Computed values

1. Ta2NiRu (I4/mmm): r2SCAN mean Bader basin volume (Ta) 14.0 Å³, mean Bader basin volume (Ni) 13.4 Å³, mean Bader basin volume (Ru) 18.2 Å³
2. Ti6Ge5 (Ibam): r2SCAN plasma frequency 2.02 eV, rms Fermi velocity 1.63 ×10⁵ m/s, resistivity times mean free path 22.4 ×10⁻¹⁶ Ω m², lowest plasma frequency 1.25 eV, highest plasma frequency 2.76 eV, resistivity times mean free path along best axis 13.8 ×10⁻¹⁶ Ω m²
3. CdInSnS4 (Imma): r2SCAN formation energy -0.62 eV per atom
4. Cd5O4(OH)2 (P-3m1): r2SCAN+SOC r2SCAN gap with the coupling 0.53 eV
5. CaInGa (P63mc): r2SCAN states at the Fermi level 0.10 per eV per atom
6. RbLiF3 (P21/c): r2SCAN mean Bader charge (Rb) 0.91 e, mean Bader charge (Li) 0.91 e, mean Bader charge (F) -0.61 e
7. Mg3Pt2Cu (Cmmm): r2SCAN formation energy -0.63 eV per atom
8. C7H4AgBrO3 (P21/c): r2SCAN+rVV10 gap slope with pressure -47.4 meV/GPa, calculated gap slope with log volume 0.74 eV, calculated least direct gap slope with log volume 1.39 eV, hydrostatic bulk modulus 15.6 GPa
9. Ca13Sc6F43 (R3): r2SCAN volume 11.9 Å³ per atom
10. Ni3Si2O5(OH)4 (P31m): r2SCAN+U+rVV10 electrons per atom (filled shells, O 2p) 5.2, band centre from the valence band top (filled shells, O 2p) -4.52 eV
11. YTi4N6 (Cmcm): r2SCAN mean interband ε2 from 800 to 2500 nm 8.6
12. GeAsP (P1): r2SCAN+rVV10 electrons per atom (filled shells, As 4p) 3.3, band centre from the valence band top (filled shells, As 4p) -3.66 eV, electrons per atom (filled shells, P 3p) 3.3, band centre from the valence band top (filled shells, P 3p) -4.51 eV
13. Sr5Pd2Au (I4/mcm): r2SCAN reflectance (450 nm) 49 %, reflectance (550 nm) 56 %, reflectance (633 nm) 57 %, reflectance (650 nm) 58 %
14. Ca2TaPt4Ge3 (P-4m2): r2SCAN permittivity at 633 nm (ε1) 3.7, permittivity at 633 nm (ε2) 16
15. C11H12BrClN2O2 (P-1): r2SCAN+SOC valence spin splitting 0.00 meV, valence spin splitting coefficient α 0.00 eV Å, conduction spin splitting 0.00 meV, conduction spin splitting coefficient α 0.00 eV Å
16. HfNbMn2 (P4/mmm): r2SCAN magnetic moment 0.00 μB per atom
17. Cd3Se2S (Cc): r2SCAN+rVV10 elastic constant (C11) 82.3 GPa, elastic constant (C12) 46.8 GPa, elastic constant (C13) 41.9 GPa, elastic constant (C22) 82.2 GPa, elastic constant (C23) 42.1 GPa, elastic constant (C33) 87.0 GPa
18. Hf4RhIr3 (I4/mmm): r2SCAN volume 17.5 Å³ per atom
19. LaPt2Si2 (P21/c): r2SCAN calculated band gap 0.00 eV; vs measured: LaPt2Si2 (CaBe2Ge2 type, P4/nmm): band gap 0 eV (a metal, no gap)
20. Y3Pd12Al (P4/mmm): r2SCAN mean interband ε2 from 800 to 2500 nm 22
21. Ag4PbCl6 (Cm): r2SCAN+rVV10 formation energy -0.82 eV per atom
22. CeIr3B2 (P6/mmm): r2SCAN formation energy -0.75 eV per atom
23. La3ScIn4 (P4/mmm): r2SCAN colour CIELAB (L*) 81, colour CIELAB (a*) -1, colour CIELAB (b*) 2, colour CIELAB (C*) 2
24. Ag3In(IO3)6 (P-1): r2SCAN electron effective mass 1.10 electron masses
25. Sr2PdGa3 (Pmm2): r2SCAN electrons per atom (filled shells, Pd 4d) 9.5, band centre from the Fermi level (filled shells, Pd 4d) -2.97 eV, electrons per atom (filled shells, Ga 4s) 1.3, band centre from the Fermi level (filled shells, Ga 4s) -6.28 eV, electrons per atom (filled shells, Ga 4p) 2.5, band centre from the Fermi level (filled shells, Ga 4p) -2.02 eV
26. RbHgSbSe3 (P21/c): r2SCAN+rVV10 elastic constant (C44) 16.6 GPa, elastic constant (C55) 12.9 GPa, elastic constant (C66) 9.7 GPa, elastic constant (C15) -6.3 GPa, elastic constant (C25) 0.8 GPa, elastic constant (C35) 3.3 GPa
27. NiTi(PO4)2 (R3): r2SCAN+U shear modulus 63.7 GPa, Young's modulus 166 GPa, Poisson ratio 0.31, density 3.44 g/cm³, hydrostatic bulk modulus 142 GPa, universal anisotropy index 0.07
28. RbNaPdF6 (P312): r2SCAN electrons per atom (filled shells, Rb 4p) 6.0, band centre from the valence band top (filled shells, Rb 4p) -7.27 eV, electrons per atom (filled shells, Pd 4d) 7.5, band centre from the valence band top (filled shells, Pd 4d) -3.11 eV, electrons per atom (filled shells, F 2p) 5.6, band centre from the valence band top (filled shells, F 2p) -2.32 eV
29. Ti5Nb2Mo2 (C2/m): r2SCAN interband ε2 (3 eV) 19, interband ε2 (5 eV) 12
30. Ta4Nb7 (P-1): r2SCAN elastic constant (C44) 42.4 GPa, elastic constant (C55) 54.1 GPa, elastic constant (C66) 50.8 GPa, elastic constant (C14) -0.3 GPa, elastic constant (C15) 0.9 GPa, elastic constant (C16) 0.4 GPa
31. C8H12Cl6N4O2Re (P21/c): r2SCAN+rVV10 volume 12.3 Å³ per atom
32. LaCu2SbAs (P4/nmm): r2SCAN reflectance (450 nm) 52 %, reflectance (550 nm) 52 %, reflectance (633 nm) 50 %, reflectance (650 nm) 49 %